{"formula": "gaseous Mo(NtBu)F2", "case": "name: (tert-butylimido)difluoromolybdenum", "xc": "G0W0@ωB97X-D3(BJ)//ωB97X-D3(BJ)", "remark": "not checked against measurements", "electron binding energy of occupied level 13, numbered downward from the highest with degenerate levels taken together [eV]": 14.4, "electron binding energy of occupied level 14, numbered downward from the highest with degenerate levels taken together [eV]": 14.7, "electron binding energy of occupied level 15, numbered downward from the highest with degenerate levels taken together [eV]": 15.2, "electron binding energy of occupied level 16, numbered downward from the highest with degenerate levels taken together [eV]": 15.2, "electron binding energy of occupied level 17, numbered downward from the highest with degenerate levels taken together [eV]": 15.8, "electron binding energy of occupied level 18, numbered downward from the highest with degenerate levels taken together [eV]": 15.8}
{"formula": "gaseous chd", "case": "name: 1,3-cyclohexadiene", "xc": "G0W0@ωB97X-D3(BJ)//ωB97X-D3(BJ)", "remark": "not checked against measurements", "electron binding energy of occupied level 13, numbered downward from the highest with degenerate levels taken together [eV]": 20.3, "electron binding energy of occupied level 14, numbered downward from the highest with degenerate levels taken together [eV]": 23.6, "electron binding energy of occupied level 15, numbered downward from the highest with degenerate levels taken together [eV]": 26.2}
{"formula": "gaseous Mg(EtCp)", "case": "name: (ethylcyclopentadienyl)magnesium", "xc": "G0W0@ωB97X-D3(BJ)//ωB97X-D3(BJ)", "remark": "not checked against measurements", "electron binding energy of occupied level 13, numbered downward from the highest with degenerate levels taken together [eV]": 17.5, "electron binding energy of occupied level 14, numbered downward from the highest with degenerate levels taken together [eV]": 17.9, "electron binding energy of occupied level 15, numbered downward from the highest with degenerate levels taken together [eV]": 20.3, "electron binding energy of occupied level 16, numbered downward from the highest with degenerate levels taken together [eV]": 22.1, "electron binding energy of occupied level 17, numbered downward from the highest with degenerate levels taken together [eV]": 24.5, "electron binding energy of occupied level 18, numbered downward from the highest with degenerate levels taken together [eV]": 26.7}
{"formula": "gaseous Te(iPr)", "case": "name: isopropyltellurium", "xc": "G0W0@ωB97X-D3(BJ)//ωB97X-D3(BJ)", "remark": "not checked against measurements; a structure keeps a stray imaginary mode", "electron binding energy of occupied level 13, numbered downward from the highest with degenerate levels taken together [eV]": 18.5, "electron binding energy of occupied level 14, numbered downward from the highest with degenerate levels taken together [eV]": 19.9, "electron binding energy of occupied level 15, numbered downward from the highest with degenerate levels taken together [eV]": 20.2, "electron binding energy of occupied level 16, numbered downward from the highest with degenerate levels taken together [eV]": 22.7, "electron binding energy of occupied level 17, numbered downward from the highest with degenerate levels taken together [eV]": 25.3}